formula	space group	system	functional	remark	result
initially unpassivated copper (111) surface with sulfur adsorbed to an areal density of 13.7 atoms/nm²	-	A = 0.66 nm² per surface cell	rev-vdW-DF2//r2SCAN+rVV10	a rebuilt layer, which a real surface needn't reach; r2SCAN+rVV10 missed its lab check on level shifts	electronic work function 5.25 eV; modification-induced work function change, ΔΦ 0.19 eV
SiC (silicon carbide)	P6$_3$mc, No. 186	primary knock-on carbon atom, primary knock-on atom with 4 bonds to Si on one of the crystallographically distinct 4H sites, supercell of 192 atoms at 0 K, launched in the [-0.03 -0.97 1 0.8] direction, 57° from head-on to a bonded atom, along a line missing the silicon atom 4.1 Å ahead by 1.6 Å	r2SCAN molecular dynamics	not checked against measurements	stored energy of the relaxed damage for a recoil energy of 22.6 eV 11.73 eV; stored energy of the relaxed damage for a recoil energy of 24.8 eV 11.79 eV
TS for inward diffusion of H at Rh(111)	-	H coverage 1.8 × 10¹⁴ cm⁻², lowest-energy adsorption site ↔ lowest-energy subsurface site no deeper than 2.15 Å	rev-vdW-DF2	-	lower transverse-mode frequency of hydrogen in the rigid-lattice approximation 1399 cm-1; higher of the two H vibrational frequencies perpendicular to the path (host atoms fixed) 1402 cm-1
the gas-phase dissociative ionization e⁻ + BF(NH2) → BF⁺ + NH2 + 2 e⁻	-	-	CCSD(T)//ωB97X-D3(BJ)	not checked against measurements	0 K thermochemical limit for the reaction 14.33 eV
low-density a-InGaZnO$_4$ model with ρ = 4.75 g·cm⁻³	-	Zn atom (bonded to 5 O at 1.95 to 2.13 Å), undefected host, quenched structure no. 1	HSE06 on r2SCAN geometries	such values missed their lab check; a learned potential made the glass	C_Q (e²qQ/h) of ⁶⁷Zn 18.8 MHz
AsH3 adsorbed on fluorinated monoclinic HfO2(-111), with 18.3 F per nm²	-	coverage 0.76 per nm², intact	rev-vdW-DF2//r2SCAN+rVV10	not checked against measurements; the surface is metastable, as it has a lower form; a bond of the surface opens	binding energy to the surface (negative if bound) -0.38 eV
indium gallium oxide (amorphous, 1 In per 5 Ga)	-	O atom (bonded to 2 Ga; to 3 Ga without the defect; 2.50 Å from the defect) at an O vacancy (charge +2; the missing O was bonded to 2 In and 2 Ga; nearest metals Ga at 2.0 Å, In at 2.4 Å, In at 3.0 Å, Ga at 3.1 Å and In at 3.3 Å)	DFT-r2SCAN	such values missed their lab check; a learned potential made the glass; includes a lasting rearrangement of the glass; the sign means little, as η is near 1	¹⁷O NMR quadrupolar coupling parameter C_Q 5.66 MHz; quadrupolar asymmetry 0.94
bare iridium(111)	-	HfCl4 adsorbed, at a gas pressure of 10 Pa, in a 1.02 nm² simulation cell	transition-state theory on optB88-vdW//r2SCAN+rVV10	not checked against measurements	log10 of the equilibrium fractional coverage by the intact molecule at 250 °C, ignoring reactions 0.0
HfN (hafnium nitride)	Fm$\bar{3}$m, No. 225	zinc diffusion via vacancies, occupying the N lattice site, associated with a missing N atom	PBEsol on r2SCAN geometries	the same calculation in r2SCAN missed its lab check	diffusion activation energy at constant vacancy concentration 3.27 eV
a Si dangling bond (backed by three N) near the interface of SiO2 on Si3N4	-	2.0 Å into the amorphous Si3N4 from interface 1, total charge 0, reaction: Si-H → bare Si + H on a nearby anion	HSE06 + transition-state theory with a kT/h prefactor	one path at one site in one model; the products have a lower arrangement; not checked against measurements	log10(k$_{rev}$/s⁻¹) with zero-point energy correction at 125 °C -3.9; log10(k$_{rev}$/s⁻¹) with zero-point energy correction at 400 °C 3.2
GaCl3 adsorbed on bare Si(100), with buckled dimers (p(2×2))	-	coverage 0.85 per nm², reacted: split into Ga (on Si) and 3 × Cl (on Si), 3 Ga-Cl bonds opened	rev-vdW-DF2//r2SCAN+rVV10	the same calculation in r2SCAN+rVV10 missed its lab check; counts from the monomer, though the vapour can be largely dimers; other products may be lower	reactive adsorption energy from the gas (negative if exothermic) -3.73 eV
SiClCH2CHCH2* → CH2CHCH2* + SiCl* on Si-terminated RhSi(011) (MnP type, lattice parameters b < a < c)	-	-	optB88-vdW//rev-vdW-DF2	not checked against measurements	reaction energy with each species adsorbed separately 0.20 eV